In3Ir(BO3)4 [P-1], element: O by r2SCAN-L -> mean shielding of ¹⁷O 224 ppm, spread of ¹⁷O's shielding between its sites 137 ppm